Computed values

bare TiN(100) surface, surface Ti atom (bonded to 5 N, and to Cl of the adsorbate; 0.1 Å below the adsorbate-free surface's top heavy atom; one of 2 alike) beside intact adsorbed SiH2Cl2, adsorbed at a surface density of 0.86 × 10¹⁴ per cm² by RPBE ΔSCF on r2SCAN+rVV10 geometries (remark: its lab check passed, but had no case like this; at best metastable, as a reacted form is lower) → titanium 2p3/2 core-electron binding energy shift (ΔCEBE) from the same level in the substrate -0.02 eV
bare C54-TiSi2(001), surface Ti atom (bonded to 8 Si, and to Cl and Si of the adsorbate; 0.1 Å above the adsorbate-free surface's top heavy atom; one of 2 alike) beside reacted Si2Cl6 (split into Cl2Si2 (on Si and Ti), 3 × Cl (on Ti) and Cl (on Si and Ti)), coverage 0.64 per nm² by PBEsol ΔSCF on r2SCAN+rVV10 geometries (remark: its lab check passed, but had no case like this; the thin slab distorts; the surface is metastable, as it has a lower form; other products may be lower) → titanium 2p3/2 core-electron binding energy shift (ΔCEBE) from the same level in the substrate 0.74 eV